Calculated properties

Q: What does hybrid DFT (HSE06) give for a sheet of MoAsF (space group #160) (1-layer)?
A: The theoretical VBM–CBM gap is 1.94 eV.